Computed values

At the r2SCAN meta-GGA level, half-Heusler TiPtSn shows a reciprocal of the direction-averaged inverse hole effective mass of 0.697 m_e. At the r2SCAN meta-GGA level, Ba3CoCrO6 (R-3c) shows a total magnetic moment per atom of 0.27 μ_B/atom.